Simulation summary

beta-Si3N4, point defect Zn(Si), charge 0, spin 1, about Cs symmetry, nucleus: N with 2 Si at 1.66 to 1.67 Å and 1 Zn at 1.89 Å, 3.17 Å from the atom with the most spin, mean of 2 alike | r2SCAN on HSE06 geometries | e²Qq/h (¹⁴N) -1.38 MHz | site spin magnetisation (Voronoi-cell integration) 0.068 electrons